A surface O atom (bonded to H and 2 Zn; donating an H bond to F; 0.2 Å above the adsorbate-free surface's top heavy atom) beside reacted HF (split into F (on Zn) and H (on O)) on hydroxylated wz-ZnO(0001) (5.6 μ-OH nm⁻²) (surface coverage 0.92 nm⁻²) was studied in r2SCAN ΔSCF on r2SCAN+rVV10 geometries (remark: its lab check passed, but had no case like this; the slab has an unscreened polarization field; other products may be lower), where its final-state (screening) part of the O 1s shift (relative to the substrate's own line) equals 0.98 eV.